Calculated properties

Compound  Symmetry  System  Theory  Remark  Calculated band gap [eV]
C$_8$H$_{18}$N$_2$O$_4$  C2/m  at 6 GPa  HSE06+D3(BJ)  -  6.45
double perovskite barium manganese tungstate  -  -  LDA+U  not the ground state  1.19
ScPt$_2$Ga$_7$  I4/mmm  -1.2% biaxial strain in the (110) plane  DFT (PBEsol)  -  0.00
IrNiAg$_3$Pt$_2$  Cm  -  HSE12  -  0.00
Hf4TeS  P-6m2  P-6m2 order with 50% unlike pairs  HSE06 hybrid DFT  -  0.00
RbKCdO2  I4mm  +3% biaxial strain in the (001) plane  WC  -  1.69
W$_3$Mo$_3$Pt$_2$  P$\bar{4}$m2  -1.2% biaxial strain in the (001) plane  optPBE-vdW  -  0.00
Ca$_2$N$_2$Cl  C2/c  -  HSE06 hybrid DFT  -  0.00
NiGe4  P3121  +2% biaxial strain in the (0001) plane  MS0  -  0.00
In$_3$AuAl$_3$Ge$_2$  P$\bar{6}$2m  +2.4% biaxial strain in the (10-10) plane  WC  -  0.00
TiPd$_4$Ge$_3$  I4/mmm  -  DFT (PBEsol)  -  0.00
LaZnGa  Imm2  -  HISS+SOC  -  0.00